Simulation summary

| formula | system | theory | remark | result |
|---|---|---|---|---|
| CCHCHCHC(C)CHC/Ru(10-11) adsorption system | - | RPBE//rev-vdW-DF2 | the same calculation in rev-vdW-DF2 missed its lab check | formation energy referenced to gas-phase CH4 and H2 9.57 eV |
| self-adatom on Mo(110) precovered with 10.7 F atoms nm⁻² | 1.12 nm² cell | r2SCAN+rVV10//rev-vdW-DF2 | the same calculation in rev-vdW-DF2 missed its lab check on clean surfaces; the layer rearranges into a higher form than its reference, and a lower one may exist; the layer has a lower arrangement that the search missed | ΔE_form vs. Mo(s) 1.73 eV; change in adsorbate binding energy from the clean surface (positive = weakened, negative = strengthened) 0.56 eV |
| N_O in amorphous In-Ga-Zn-O (In:Ga:Zn = 1:3:2) | at an O site originally bonded to Ga at 1.86 Å, Ga at 1.89 Å, In at 2.19 Å, Fermi level at the conduction band minimum, against ½N2 and ½O2 | DFT-HSE06 | a learned potential made the glass; not checked against measurements, and a related check on crystals missed; one site in one model | formation energy at charge -1 3.38 eV |
| chain-C6 adsorbed on Al/Rh-terminated RhAl(110) | chain-C6: a chain of bare carbon atoms | rev-vdW-DF2 | this method missed its lab check | formation energy referenced to gas-phase CH4 and H2 11.44 eV |
| Ir(C2H4)2Cp adsorbed on Ir(211) | - | RPBE//rev-vdW-DF2 | the same calculation in rev-vdW-DF2 missed its lab check; some starts fell apart, so it may be short-lived | formation energy (against Ir(C2H4)2Cp(g)) -0.91 eV; formation energy w.r.t. Ir(s) + CH4(g) + H2(g) 10.78 eV |
| interstitial F in amorphous InGaZnO4 of low density (5.53 g/cm³) | at a site where it rests at charge -1 as a fluoride ion, with F bonded to Zn at 2.02 Å, In at 2.31 Å, Fermi level at the conduction band minimum, against ½F2 | HISS | a learned potential made the glass; not checked against measurements; one site in one model | formation energy at charge -1 -4.69 eV |
| CH3CH(ads) on NbSi2(10-12) with Si termination | - | RPBE//rev-vdW-DF2 | the same calculation in rev-vdW-DF2 missed its lab check | formation energy referenced to gas-phase CH4 and H2 1.84 eV |
| SiHF/W(110) adsorption system | - | r2SCAN+rVV10//rev-vdW-DF2 | the same calculation in rev-vdW-DF2 missed its lab check | formation energy taking HF(g), SiH4(g) and H2(g) as reference states -3.42 eV |
| interstitial H near the interface of Al2O3 on As-terminated In0.5Ga0.5As(001) | 1.6 Å into the In0.5Ga0.5As from interface 2, the lower As-terminated (001) face of In0.5Ga0.5As against Al2O3, bonded to 1 As at charge +1, bonded to 1 As at charge -1, Fermi level at the VBM of In0.5Ga0.5As, against H2 molecules | DFT-HSE06 | one site in one model; its depth differs with its charge; not checked against measurements | formation energy of the defect with charge q = -1 0.88 eV |
| a-Al2O3/a-InGa3Zn2O8 interface with a nearby oxygen vacancy | 2.6 Å into the amorphous InGa3Zn2O8 from interface 1, at a site bonded to 1 Ga + 2 Zn, Fermi level at the VBM of amorphous InGa3Zn2O8, against O2 molecules | HISS | one site in one model; includes a wider rearrangement of the stack; not converged with the cell's size; a lower structure may be missing; not checked against measurements | formation energy of the defect with charge q = +2 -2.62 eV |
| interstitial O2 molecule in a-InGaZnO of composition In:Ga:Zn = 4:1:1 | at a site beside a void where it rests at charge 0 as a triplet O2 molecule, with O bonded to no metal, and O bonded to In at 2.48 Å, Fermi level at the conduction band minimum, against O2 gas | HSE06 (relaxed in HSE06) | a learned potential made the glass; not checked against measurements, and a related check on crystals missed; without dispersion; one site in one model; includes a lasting rearrangement of the glass | formation energy at charge -1 0.91 eV; formation energy at charge -2 0.61 eV |
| Rh(cyclo[CCHCHCHCH])(cod) adsorbed on Rh(211) | cod: 1,5-cyclooctadiene | RPBE//rev-vdW-DF2 | the same calculation in rev-vdW-DF2 missed its lab check | formation energy w.r.t. Rh(s) + CH4(g) + H2(g) 14.98 eV |
| Pt(CH2CHCH)/Pt(111) adsorption system | - | optB88-vdW//rev-vdW-DF2 | the same calculation in rev-vdW-DF2 missed its lab check | formation energy w.r.t. Pt(s) + CH4(g) + H2(g) 3.14 eV |
| amorphous indium zinc oxide (1:3 In:Zn) with one O replaced by F | mean over sites, Fermi level at the conduction band minimum, against ½F2 and ½O2 | HSE06 (relaxed in HSE06) | a learned potential made the glass; not checked against measurements; the sites that gave a value needn't be typical; some sites trap no further electrons; some of its traps are shallow in r2SCAN, and may ionise in a larger cell | formation energy at charge -1 1.35 eV |
| NH2 adsorbed on the Mo/N-terminated (001) surface of β-Mo2N | - | optB88-vdW//rev-vdW-DF2 | the same calculation in rev-vdW-DF2 missed its lab check | formation energy referenced to gas-phase NH3 and H2 -1.09 eV |
| self-trapped holes (a peroxide at charge +2) in amorphous In-Ga-Zn oxide (In:Ga:Zn = 2:1:1) | on atoms within a few Å of an O site at the top of the valence band, originally bonded to Ga at 1.94 Å, Zn at 1.95 Å, In at 2.06 Å, Fermi level at the conduction band minimum, against the perfect film | HISS | a learned potential made the glass; not checked against measurements, and a related check on crystals missed; a single hole may be bound too weakly; one site in one model | formation energy at charge +1 2.26 eV |